When ZnGaAsTe (Cc) is calculated with r2SCAN+rVV10, the magnetic moment is 0.00 μ_B/atom.
We ran HSEsol on InGaSnCl<sub>6</sub> (indium gallium tin chloride) (Pna2<sub>1</sub>) and found that its magnetic moment is 0.00 μ_B/atom.